Task: estimate the rev-vdW-DF2//r²SCAN+rVV10 result for the reaction RuO4 → RuO3* + O* at a full inhibitor layer of 2,2,6,6-tetramethyl-3,5-heptanedione (enol) (bound by Hthd → C11H19O2* + ½ H2; 1.9 per nm²) on clean Ru(0001) surface (1.57 nm² cell) (remark: not checked against measurements; other bonds change too; the inhibitors move aside, over an unknown barrier).
Answer: reaction energy (from the separated reactants to the adsorbed products) -4.98 eV

Q: What does rev-vdW-DF2 give for the reaction cyclo[C(CH2CH3)(O)CCHCHCHCH]* + O* → cyclo[C(CH2CH3)(O)CCCHCHCH]* + OH* on Mo(321) (remark: not checked against measurements)?
A: The reaction energy (each species adsorbed separately) is 0.05 eV.